Formula	Symmetry	Theory	Volume [Å³/atom]
CrGa2O4	#164	r2SCAN+rVV10	11.3